DFT results

1. Tm3Sb [No. 86], wavelength: 633, thickness: 10: PBEsol, from the optical spectrum Drude plasma frequency 1.54 eV
2. Zr5Rh2 [No. 15]: r2SCAN, from the optical spectrum Drude plasma frequency 1.89 eV